Simulation summary

| Crystal | System | Functional | Remark | Result |
|---|---|---|---|---|
| SiO2 on Si(001) under 1.5% biaxial tension | Si dangling bond (backed by three Si, a model of the Pb1 centre) near the interface, 1.1 Å into the Si from interface 1 | DFT (r2SCAN) | one site in one model; one charge is only metastable; the same calculation in HSE06 failed its lab check | transition level above valence band of Si (+1/0) -0.23 eV; transition level above valence band of Si (0/-1) 0.77 eV |
| O vacancy near the interface of HfO2/SiO2 on Si(001) | depth 2.6 Å in a-SiO2 from interface 4, the lower face of Si(001), with 2 Si nearest neighbours | HISS | one site in one model; one charge is only metastable; includes a wider rearrangement of the stack; not converged with the cell's size; the same calculation in HSE06 missed its lab check | transition level above valence band of Si (+2/0) -0.66 eV; transition level above valence band of Si (+1/0) -0.93 eV |
| oxygen vacancy near the interface of silicon (001) with Al2O3 | within the amorphous Al2O3 layer, 4.3 Å from its boundary with the upper (001) face of Si (interface 1), bonded neighbors of the site: 3 Al | TASK | one site in one model; one charge is only metastable; includes a wider rearrangement of the stack; not converged with the cell's size; a lower structure may be missing; the same calculation in HSE06 missed its lab check | transition level above valence band of Si (+2/0) 1.33 eV |
| nitrogen vacancy near the interface of silicon (001) with Si3N4 | z = 2.1 Å into a-Si3N4 (z = 0 at interface 1), bonding neighbors: 3 Si | HISS | one site in one model; one charge is only metastable; the same calculation in HSE06 missed its lab check | transition level above valence band of Si (0/-1) 1.70 eV |
| Si dangling bond (backed by two Si and one O) with Sb in place of the Si near the interface of HfO2 on Si(001) | at a depth of 0.5 Å in Si, measured from interface 1 between its upper (001) face and HfO2 | HISS | one site in one model; a metastable level in HSE06; the same calculation in HSE06 missed its lab check | transition level above valence band of Si (-1/-2) 1.40 eV |
| H interstitial near the interfaces of Hf0.5Zr0.5O2 on SiO2 on Si(001) | 0.3 Å into the amorphous SiO2 from interface 4, the lower (001) face of Si against SiO2, bonded to 1 O at charge +1, bonded to 1 Si at charge -1 | TASK | one site in one model; a metastable level in HSE06; the same calculation in HSE06 missed its lab check | transition level above valence band of Si (+1/0) 0.72 eV |
| interstitial H near the Si4O5N2/Si(001) interface | interface 1, 1.3 Å deep in Si, 1 bonded Si neighbours when charged +1, 1 when charged -1 | DFT (r2SCAN) | one site in one model; one charge is only metastable; includes a wider rearrangement of the stack; a lower state of another sort isn't counted; its depth differs with its charge; the same calculation in HSE06 missed its lab check | transition level above valence band of Si (+1/0) 0.93 eV |